1. 3C-Ag, (111) in-plane biaxial strain of -1.5%: SCC-DFTB (tight binding) density of states within about 0.2 eV of the Fermi level 0.333 states/eV per atom, mean Fermi velocity 11.77 10⁵ m/s, energy relative to the unstrained cell 3.944 meV/atom, mean in-plane stress, positive in tension -2.330 GPa
2. Zr8Fe3Pt in C222: OFR2 density of states within about 0.4 eV of the Fermi level 1.062 states/eV per atom
3. Mg₂LuSbO₆ in R3, No. 146: HSE06 computed smallest direct gap 5.410 eV, hole mass (harmonic mean over directions) 2.591 m_e
4. lanthanum rhodium gallium silicide (LaRhGa₄Si₂) in P4/mmm, No. 123: r2SCAN+SOC density of states within about 0.2 eV of the Fermi level 0.327 states/eV per atom
5. chalcopyrite CdSiAs₂, under an applied pressure of 2 GPa: HSE06 lattice constant a 5.865 Å, lattice constant c 10.83 Å, density 5.176 g/cm³, mean distance to the nearest neighbour 2.413 Å, shortest distance from As to its first shell of neighbours 2.343 Å, longest distance from As to its first shell of neighbours 2.625 Å; vs measured: CdSiAs2 (chalcopyrite, I-42d) at ambient pressure: a = 5.884, c = 10.882 Å (298 K), density = 5.12 g/cm³ (298 K, X-ray)
6. barium cadmium tungsten oxide (Ba₂CdWO₆) in Fm3̄m, No. 225, using the Ba₂MnWO₆ cell parameters: HSE06 computed band gap 3.91 eV
7. calcium tin sulfide (CaSn₂S₃) in P3̄m1, No. 164: B3LYP onset of strong absorption (10 per μm) 2.793 eV, reflectance at 589 nm 30.20 %, refractive index at 589 nm 3.439, extinction coefficient at 589 nm 0.059, refractive index at 193 nm 1.409, extinction coefficient at 193 nm 2.782
8. calcium indium oxide (Ca₃In₂O₆) in I4/mmm, No. 139, under an applied pressure of 3 GPa: RS-DDH computed smallest direct gap 4.225 eV, median energy of the optical transitions 9.978 eV
9. C4F6 in R-3m: HSE06+D3 (remark: without LO-TO splitting) highest zone-center phonon 2443 cm⁻¹
10. CH₇N₇O₄ in Pc, No. 7: rev-vdW-DF2 (remark: doubtful) hole mass (harmonic mean over directions) 4.975 m_e
11. lanthanum copper phosphide (LaCu₃P₂) in P3̄m1, No. 164: PBEsol volume 15.5 Å³ per atom
12. ruthenium cobalt nickel silicide (RuCo₂NiSi₂) in P3m1, No. 156: LDA magnetic moment 0.09 μB per atom